Calculated properties

## PbCdS₂ in I4/mcm
hybrid DFT (HSE06) results
calculated smallest direct gap: 0.504 eV

## Sc₅AlN₆ in Cm, lattice fixed to that of Ga₅AlN₆
hybrid DFT (HSE06) results
calculated smallest direct gap: 3.124 eV